Computed values

Calculations on Ge-Si bond breaking by HF2⁻(aq) in SiGe modeled as a Ge(SiH3)(OH)2-SiH3 cluster (microsolvated by 3 extra waters, 1 mol/L etchant, direct reaction without forming an adduct, not the most favorable path found) with PBE0-D3(BJ)/SMD//B3LYP-D4 (remark: this method missed its lab check; ωB97M-V's barriers for Ge and SiGe are far above those from measured etch rates) yield a Gibbs energy of activation at 25 °C taken as the largest increase from the reactants or any preceding minimum of 135.3 kJ/mol. Calculations on the gas-phase dissociation H2CN → HCN + H (parent molecule: methaniminyl radical) with PBE0-D3(BJ)//ωB97X-D3(BJ) (remark: not checked against measurements) yield an energy required to break the bond at T = 0 K of 1.32 eV.